Computed values

Calculations on rhombohedral W5Ta2 (#166) with DFT-HSE06 yield a bulk modulus of 290 GPa.
Calculations on rhombohedral YMg2SbO6 (#146) with DFT-PBEsol yield a bulk modulus of 146 GPa.
With DFT-PBEsol, we obtain for tetragonal ordered InAs0.75Sb0.25 (#115) a bulk modulus of 53 GPa.
With DFT-PBEsol, we obtain for tetragonal SrGeS2 (#123) a bulk modulus of 62 GPa.
With PET-OMAD-S (machine-learned potential), we obtain for orthorhombic W5NbTa2 (#38) a bulk modulus of 245 GPa.
With SevenNet-0 (machine-learned potential), we obtain for trigonal In2CuCo3 (#156) a bulk modulus of 144 GPa.
With DFT-PBEsol, we obtain for tetragonal YSi2 a bulk modulus of 94 GPa.
Calculations on Cs2PbZn2S4 (C2/m) with PET-OMat-S (machine-learned potential) yield a bulk modulus of 26 GPa.
With DFT-PBEsol, we obtain for trigonal In3Co2 (#164) a bulk modulus of 116 GPa.
With MACE-MPA-0 (machine-learned potential), we obtain for hexagonal Al6NiCo (#187) a bulk modulus of 128 GPa.
With MACE-MPA-0 (machine-learned potential), we obtain for tetragonal CdBeGe2As4 (#82) a bulk modulus of 63 GPa.
Calculations on trigonal Ga2Ag3Ti5 (#156) with PET-OMat-S (machine-learned potential) yield a bulk modulus of 99 GPa.
With HSEsol, we obtain for cubic TaZrK2O6 (#225) a bulk modulus of 181 GPa.
Calculations on tetragonal Ni12Pd3Mn (#123) with DFT-r2SCAN yield a bulk modulus of 200 GPa.
Calculations on hexagonal Lu3O (#193) with SevenNet-0 (machine-learned potential) yield a bulk modulus of 185 GPa.
With DFT-HSE06, we obtain for tetragonal In4Pt3IrSr2 (#115) a bulk modulus of 91 GPa.